Simulation summary

Sr3Lu4O9 in R3; SevenNet-0 (machine-learned potential); cell volume per atom 15.5 Å³/atom
InGa3N4 in P-43m, -1% uniaxial strain along [110]; SevenNet-0 (machine-learned potential); cell volume per atom 12.7 Å³/atom
Ti2V3Pd in R-3m; TM; cell volume per atom 14.9 Å³/atom
AgHg$_2$TlSe$_2$S$_2$ in Cm; r²SCAN; cell volume per atom 27.5 Å³/atom
2H-Si$_{0.5}$Ge$_{0.5}$, pressurized to 1 GPa; Tersoff (force field); cell volume per atom 21.0 Å³/atom
MoSnO$_4$ in P2$_1$3, +3% isotropic strain within the (001) plane; r²SCAN; cell volume per atom 17.2 Å³/atom
MgTaPt$_2$ in P4/mmm; HSE; cell volume per atom 15.8 Å³/atom
Ba$_2$GeAl in R3m; TM; cell volume per atom 37.2 Å³/atom
In$_2$SSe$_2$ in Cm; SevenNet-0+D3(BJ) (machine-learned potential); cell volume per atom 27.5 Å³/atom
Pt2SnPdSe8 in P-1; rev-vdW-DF2; cell volume per atom 22.2 Å³/atom
GeCl$_3$ in R-3; optB88-vdW; cell volume per atom 29.5 Å³/atom
HfAuIn in F-43m; HSE12; cell volume per atom 22.1 Å³/atom
ScAlPAs in R3m; MS1; cell volume per atom 24.9 Å³/atom
tetragonal SrCuO$_2$; GGA-PBEsol; cell volume per atom 13.0 Å³/atom
CaAg$_2$As$_2$ in I4/mmm; GGA-PBEsol; cell volume per atom 20.5 Å³/atom
MnGa$_4$ in Im-3m, +2% isotropic strain within the (111) plane; HSE; cell volume per atom 18.8 Å³/atom